Computed values

With r2SCANh, we obtain for Ag2 Cd1 Se4 Si1 (space group I-42m) (remark: without LO-TO splitting) a top optical phonon of 417 cm⁻¹.
Calculations on Ge2 Se3 (space group R-3m) with r2SCAN+rVV10 yield a shear modulus of 13 GPa and a Young's modulus of 34 GPa. When Ge2 Se3 (amorphous) is measured, the shear modulus is 8.86 GPa (glass, listed for glass transition range).
With r2SCAN with independent particles and r2SCANh's gap, at long wavelengths, we obtain for Cu2 Se3 Si1 (space group Cc) (gap: own, wavelength: 589, thickness: 500) a long-wave refractive index by independent particles of 2.978 and a long-wave birefringence by independent particles of 0.125.
Calculations on N2 Nb1 Ti1 (space group P4/mmm) with r²SCAN yield a contrast of the reflectance between polarisations at 633 nm of 1 points and a redness a* less yellowness b* of -13.9.
With r²SCAN, we obtain for Ga1 O3 Si1 (space group P-31m) an electronic permittivity by r2SCAN of 3.30.
Calculations on MgTeO4 (space group P21/c) with HSE06 yield a static permittivity of 11.1.
With r²SCAN, we obtain for Ga4 Ge1 O7 (space group Pmn2<sub>1</sub>) a volume of 14.4 Å³ per atom.
Calculations on Hg2Zn2Te3Se (space group C2) with r2SCAN+rVV10 yield an energy of formation of -0.38 eV per atom.